DFT results

Compound & Space group & Case & Theory & Remark & Result \\
\hline
β-KrF2 & P42/mnm & at 0.5 GPa & DD-PBE0 & - & computed band gap E$_{g}$ 7.08 eV \\
K$_{2}$Li$_{2}$SeTe & P4mm & -2.4% uniaxial strain along [110] & DFT (LDA) & - & cell volume per atom 24.6 Å3/atom \\
I$_{2}$BrF & C2/m & - & BEEF-vdW & doubtful & m$_{h}$* (harmonic average over directions) 2.591 m_0 \\
InGa$_{3}$Sb$_{4}$ & R3m & - & DFT-r2SCAN & - & cell volume per atom 30.4 Å3/atom \\
CsKTl$_{2}$Pb$_{2}$ & P4mm & - & DFT-HSE06 & - & lowest ω$_{opt}$(Γ) (< 0 if imaginary) 29.67 cm⁻¹ \\
In5GaP4Sb2 & C222 & -0.5% uniaxial strain along [010] & DFT-HSE06 & without LO-TO splitting & top zone-centre optical mode 333 cm⁻¹ \\
SrRhGa6 & P4/mmm & - & DFT-r2SCAN & - & ρ(300 K) 21.2 μΩ·cm \\
Ta4CuPtAl4 & Amm2 & - & DFT-PBEsol & - & bulk modulus B 176 GPa \\
Ge$_{3}$C & Imm2 & - & PET-OMat-S (machine-learned potential) & - & E$_{f}$ 0.60 eV/atom \\
MgZn$_{3}$Zr$_{4}$Rh$_{4}$ & I4mm & -1.6% uniaxial strain along [001] & DFT-HSE06 & - & density of states within about 0.4 eV of the Fermi energy 0.445 states/eV per atom; energy difference ΔE with respect to the unstrained lattice 1.651 meV atom⁻¹; axial stress under uniaxial loading (tensile positive) -2.168 GPa \\
cubic potassium tantalum oxide & - & +3.6% shear strain between [001] and [110] & DFT-r2SCAN & doubtful & lowest ω$_{opt}$(Γ) (< 0 if imaginary) -60.83 cm⁻¹ \\
Zn4SSeTe2 & Cm & +3% uniaxial strain along [010] & DFT-HSE06 & - & computed minimum vertical band gap 1.244 eV; energy difference ΔE with respect to the unstrained lattice 4.852 meV atom⁻¹; axial stress under uniaxial loading (tensile positive) 2.025 GPa \\
Co3NiMn4 & Im-3m & - & DFT-HSE06 & - & density of states within about 0.2 eV of the Fermi energy 0.718 states/eV per atom; spin polarisation of the electronic states near the Fermi level -68.17 %; largest local magnetic moment (spin contribution) 3.788 Bohr magnetons \\
SrZrSi$_{2}$O$_{7}$ & Cmcm & - & DFT-PBEsol & doubtful & conduction-band effective mass 1.29 m_0 \\
TaSbO$_{5}$ & P4/nmm & - & DFT-HSE06 & - & cell volume per atom 14.0 Å3/atom \\
hafnium(IV) telluride & P$\bar{3}$m1 & at 1 GPa & r²SCAN+rVV10 & - & density of states within about 0.2 eV of the Fermi energy 0.189 states/eV per atom; mean carrier speed at the Fermi energy 3.913 10⁵ m/s \\